DFT results

Within DFT-r2SCAN, an O atom (bonded to 4 Zn; 3.09 Å from the defect) at an O vacancy holding one H (charge +1; as H on metal; the missing O was bonded to 4 Zn; nearest metals Zn at 1.8 Å, Zn at 1.9 Å, Zn at 2.6 Å, Zn at 2.7 Å and Zn at 3.1 Å) in amorphous Ga-Zn oxide (Ga:Zn = 1:5) (remark: not checked against measurements; a learned potential made the glass; without the cell's charged background, about 0.2 eV higher per unit of positive charge; with the core hole its sign may differ) is found to have an O 1s binding energy shift in the initial-state approximation, relative to the O mean in the pristine film of 0.36 eV and an initial-state ΔBE(O 1s) vs. the same atom without the defect of -0.18 eV.